Simulation summary

r2SCAN + T-matrix and Boltzmann transport predicts that H_N in β-Si₃N₄ (space group #176) (Wyckoff 2c N site on the threefold axis, charge state -2, H displaced off the site like an interstitial next to a vacancy, without free-carrier scattering, defect density 1×10^20 cm^-3, averaged over directions) (remark: this method missed its lab check on dopants that give free carriers; this method makes the pure crystal's conductivity far too high) has a κL (300 K, defect mass perturbation only) of 192 W/mK.

HSE06 on r2SCAN+rVV10 geometries predicts that monoclinic (P21/c) ZrO2 with Gd on 12.5% of the cation sites and compensating vacancies on 3.12% of the O sites (clamped to the polar phase's (111) plane at +2% biaxial strain, in its own lowest orientation, one quasi-random Zr28Gd4O62 cell) (remark: not checked against measurements; the polar phase is strongly distorted; a more distorted form of the stress-free polar phase is lower) has a total energy relative to the ferroelectric orthorhombic (Pca2_1) film of -9.6 meV per formula unit.

r2SCAN on HSE06 geometries gives Sr on Hf's site in HfZrO4 (space group Pc) (polar orthorhombic phase, Hf and Zr in alternate (001) planes, charge -1, spin 1/2, about C1 symmetry, nucleus: Zr with 7 O at 2.01 to 2.35 Å, 2.1 Å from the atom with the most spin) (remark: this charge is never the stable one; the isotropic part lacks core polarization; in a test radical the isotropic part was over 25% off the all-electron value) a Zr-91 spin-dipolar hyperfine constant A_dip (A∥ = A_iso + 2A_dip) of 0.77 MHz.

HISS gives the As_N–As_N pair in gallium nitride GaN (total magnetic moment 1 μB for q = +1 and 0 μB for q = 0) (remark: this method missed its lab check) a (+/0) CTL above the VBM of 1.50 eV and a (+/0) CTL below the CBM of 2.55 eV.

r2SCAN+rVV10 with HSE06 band edges predicts that B_Se in GeAsSe (space group #52) (remark: a charge may not be stable) has a (+/0) CTL above the VBM of 1.02 eV and a (+/0) CTL below the CBM of 1.24 eV.

harmonic transition-state theory on RPBE//rev-vdW-DF2 predicts that the elementary step CH₃CH₂OH(ad) → CH₃CH₂O(ad) + H(ad) on acac-modified Rh(111) (ligand density 1.9 nm⁻²) (1.57 nm² cell, acac: acetylacetonate) (remark: the barrier may be too high, as the path starts above the reactants' lowest state; any barrier to entering the layer is left out) has a log10 γ (reaction probability per gas-phase collision with the surface, no blocking by the layer, 300 °C) of -14.8.

r2SCAN gives Ge_P in indium aluminum phosphide InAl₃P₄ (space group #215) (alloy with an ordered atomic arrangement) (remark: this charge state isn't settled) a Bader charge on Ge for defect charge state q = +1 of -1.48 e.

LDA on r2SCAN+rVV10 geometries predicts that a slab model of the monoclinic ZrO₂ (001) surface (P21/c, free-standing, 6 cation layers) (2×1 cell, bare, doped with 2 N for O and 1 O vacancy per 54 Å² cell, dopants in the outermost cation layer) (remark: the same calculation in r2SCAN+rVV10 missed its lab check; the doped film is only metastable with the dopants in the middle) has a segregation energy relative to the middle of the film (negative if favorable) of -0.657 eV per N.

r2SCAN gives an O vacancy near the interface of SiO₂ on the polar faces of GaN (3.0 Å into the amorphous SiO2 from interface 1, the Ga face, (0001), of GaN against SiO2, total charge +1, reaction: Si-H-Si → Si-Si + H on a nearby anion) (remark: one path at one site in one model; the products have a lower arrangement; only H's modes are counted; not checked against measurements) a zero-point vibrational energy (ZPVE) correction to the forward barrier height, with H of -0.089 eV, a ZPE correction to Ea,fwd with D in place of H of -0.063 eV, a zero-point energy correction to the reverse barrier for hydrogen of -0.162 eV, a ΔE_ZPE,rev (D) of -0.115 eV, a ΔZPE of reaction for H of 0.073 eV and a ΔZPE of reaction for D of 0.052 eV.

r2SCAN gives interstitial Cl in Mo2C (space group Pbcn) (most stable site, Cl next to 6 Mo and 3 C, host C displaced off the lattice sites) a smallest ħω of the three localized Cl modes in a rigid host lattice of 34 meV, a Cl vibrational energy ħω (middle of three modes, frozen host lattice) of 48 meV and a ħω_max of the three Cl modes (fixed host) of 49 meV.

rev-vdW-DF2 predicts that the band of the bend of OH bonded to Si (mixed with the motion of the slab's own bonds; one mode per cell) at the reacting site after the step O-H* + (O)2HfCl2* → (O)3HfCl* + HCl (earlier: HfCl4 binds at O-H and loses Cl as HCl, then the grafted group loses Cl as HCl to another O-H) on SiO₂ (amorphous, surface OH: 4.1 nm⁻²) (cell covering 1.5 square nanometres) (remark: such values missed their lab check in r2SCAN+rVV10; one small patch, and a learned potential made the glass; the product may have lower forms; less sure, as it couples to atoms that were held) has a harmonic wavenumber of 828 cm-1.

r2SCAN molecular dynamics predicts that one impact of a neutral 35 eV Ar atom on unsupported monolayer h-BN (incident along the normal, aimed at a point 0.1 Å from the highest B atom, on a line that passes 0.10 Å from B at the top and 1.38 Å from N at the top, slab at 0 K) (remark: not checked against measurements; one trajectory, not a mean) has a kinetic energy of the reflected argon atom of 1.10 eV, a ratio of outgoing to incoming kinetic energy for scattered argon of 3.1 %, a final polar angle of the scattered Ar atom relative to the surface normal of 2 ° and an angle between the incident and final velocities of the scattered Ar of 178 °.

LAK on r2SCAN geometries gives an O atom (bonded to 1 In, 1 Ga and 1 Zn at 1.81 to 2.12 Å) in amorphous mixed oxide of indium, gallium and zinc in the atomic proportions 2:1:3 (quenched, defect-free, sample ID 5) (remark: such values missed their lab check; a learned potential made the glass) a ¹⁷O quadrupolar coupling constant C_Q of 3.84 MHz.

transition-state theory with Eckart tunneling on ωB97M-V//ωB97X-D3(BJ) gives the protonolysis reaction ReF₆ + HN(CH₃)₂ → Re(N(CH₃)₂)F₅ + HF in the gas phase (remark: this method missed its lab check on rates; strong spin-orbit coupling is left out) a log10 k at 100 °C (high-pressure limit, k in cm³ molecule⁻¹ s⁻¹) of -19.9, a log10 k at 200 °C (high-pressure limit, k in cm³ molecule⁻¹ s⁻¹) of -18.9, a log10 k at 300 °C (high-pressure limit, k in cm³ molecule⁻¹ s⁻¹) of -18.2 and a log10 k at 400 °C (high-pressure limit, k in cm³ molecule⁻¹ s⁻¹) of -17.7.

r2SCAN gives an In atom (neighbours O at 2.12, 2.15 and 2.17 Å; H at 1.78 Å; nearest metal Ga at 3.34 Å; 1.78 Å from the defect) at an O vacancy with one H 2.6 Å away (charge 0; as H on metal; the missing O was bonded to 4 In; the metals nearest to the vacant site are In at 2.1 Å, In at 2.2 Å, In at 2.6 Å, In at 2.7 Å and Ga at 3.6 Å) in underdense amorphous InGaZnO₄ of density 5.53 g/cm³ (remark: not checked against measurements; a learned potential made the glass; this method's Ga and In couplings were 30 to 70% too small in two measured radicals; the isotropic part lacks core polarization; this form is never the stable one in HSE06) an isotropic hyperfine parameter a for In-115 of 633 MHz, a principal value of A(¹¹⁵In) with the smallest magnitude of 567 MHz, an intermediate-magnitude principal value of the ¹¹⁵In hyperfine tensor of 567 MHz and a ¹¹⁵In A-tensor principal value (largest by absolute value) of 766 MHz.

HSE06 predicts that Au_Si in 3C-SiC (charge-state-specific ground-state geometry) (remark: the spin is unsure; not checked against measurements) has a CTL (+1/0) referenced to the valence band edge, cell volume changed hydrostatically by -1.5% of 0.581 eV, a CTL (+1/0) referenced to the valence band edge, cell volume changed hydrostatically by +1.5% of 0.552 eV, a defect level (+1/0) above Ev with -2% biaxial strain in the (001) plane, in the energetically preferred orientation of 0.583 eV, a defect level (+1/0) above Ev with +2% biaxial strain in the (001) plane, in the energetically preferred orientation of 0.526 eV, a thermodynamic transition level (+1/0) relative to the valence band maximum, uniaxial stress along [110] giving -1% strain, energetically preferred orientation of 0.557 eV and a thermodynamic transition level (+1/0) relative to the valence band maximum, uniaxial stress along [110] giving +1% strain, energetically preferred orientation of 0.552 eV.

HSE06 gives Co_Hf in hafnon (HfSiO₄) (charge +1, spin 3, about C1 symmetry, nucleus: O with 1 Si at 1.62 Å, 1 Co at 2.03 Å and 1 Hf at 2.11 Å, 2.03 Å from the atom with the most spin) (remark: a lower, rearranged state exists; the ground state is unsure) a ¹⁷O Fermi contact term of -9.46 MHz, an electron–nuclear dipolar coupling constant T for ¹⁷O (A∥ = A_iso + 2T) of -4.57 MHz, an electric quadrupole interaction constant eQV_zz/h of O-17 of 4.02 MHz, an asymmetry parameter η of 0.25, a net unpaired spin inside the atomic Voronoi polyhedron of 0.144 electrons and a s-orbital spin population in the atom's PAW sphere of 0.008 electrons.

B3LYP-D4/C-PCM predicts that the SiO₂ cluster model Si(OH)₃-OSi(OH)₂F in the intermediate state of its Si–O bond-breaking reaction with F⁻ in water (3 further explicit waters, etchant at 1 mol/L, associative path; at this point: adduct) has a length of the Si–O bond to the leaving group of 1.721 angstrom, an interatomic distance between Si and F in the new bond of 1.760 angstrom and an angle between the newly formed bond and the leaving-group bond of 179 °.

vdW-DF2 predicts that N2O adsorbed on W(110), with half a layer of O in threefold hollows (2×1) (coverage 0.88 per nm², reacted: split into N2 (on W) and O (on W), 1 N-O bond opened) (remark: not checked against measurements; other products may be lower) has an adsorption energy of the reacted state relative to the gas-phase molecule (negative if exothermic) of -4.43 eV.

transition-state theory on r2SCAN+rVV10 predicts that the reaction Si-H* + Al(iBu)3 → Si-Al(iBu)2* + isobutane (ligand exchange on a hydrogen-ended surface) on hydrogen-passivated Si(100)-2×1 surface with one H bonded to each dimer Si atom (calculated in a cell of 1.18 square nanometers) (remark: not checked against measurements; crowded by its periodic images) has a base-10 log of the elementary-step rate constant, in s⁻¹, from the adsorbed initial state at 100 °C of 0.6, a base-10 log of the elementary-step rate constant, in s⁻¹, from the adsorbed initial state at 200 °C of 3.2, a base-10 log of the elementary-step rate constant, in s⁻¹, from the adsorbed initial state at 300 °C of 4.9 and a base-10 log of the elementary-step rate constant, in s⁻¹, from the adsorbed initial state at 400 °C of 6.0.

TASK predicts that V_O + Cl near the Al₂O₃/Si(001) interface (located 0.2 Å into the amorphous Al₂O₃ film from interface 1, the upper (001) silicon surface) (remark: one site in one model; one charge is only metastable; the same calculation in HSE06 missed its lab check) has a (+1/0) charge transition level above the Si VBM of 1.17 eV.

LAK on r2SCAN geometries gives an O atom (neighbours Ga at 1.93 Å (which has 3 O), Zn at 1.94 Å (4 O), Zn at 1.99 Å (4 O), Zn at 2.04 Å (3 O); 2.41 Å from the defect) at an O vacancy holding two H (charge 0; as two H on metals; the missing O was bonded to 1 Ga and 3 Zn; nearest metals Ga at 1.7 Å, Zn at 2.2 Å, Zn at 2.4 Å, Zn at 2.5 Å and Zn at 3.3 Å) in amorphous Ga-Zn mixed oxide with a molar Ga-to-Zn ratio of 1:2 (remark: such values missed their lab check; a learned potential made the glass; includes a lasting rearrangement of the glass) a ¹⁷O quadrupolar coupling constant C_Q of -2.32 MHz and an electric field gradient asymmetry parameter of 0.34.

r2SCAN-D4//ωB97X-D3(BJ) gives the protonolysis reaction Co(CH₂CHCH₂)(CO)₃ + CH₃CH(CH₃)OH → Co(CH₃CH(CH₃)O)(CO)₃ + CH₃CHCH₂ in the gas phase (remark: the same calculation in ωB97M-V missed its lab check on transition metals' reaction enthalpies) a reaction enthalpy ΔHr (298 K) of 68.8 kJ mol⁻¹.

ωB97X-D3(BJ) predicts that gaseous IrCp(NCMe) (name: (acetonitrile)(cyclopentadienyl)iridium) has a charge on the Ir atom from Hirshfeld population analysis (HPA) of 0.12 e, a Hirshfeld charge of the cyclopentadienyl ligand of 0.07 e and a Hirshfeld charge on the MeCN ligand of -0.19 e.